r2SCAN+rVV10 run on YSc2O4 (Cmcm), (023) surface finished: surface energy γ = 1.47 J/m^2